Computed values

When H3CuZnO3Cl (P21/m) is calculated with r2SCAN+D3(BJ), the highest spin magnetic moment among all atomic sites is 0.698 μB. When a 2D slab of 1T-chromium ditelluride (number of layers: 2) is calculated with HSE06, the highest spin magnetic moment among all atomic sites is 3.197 μB.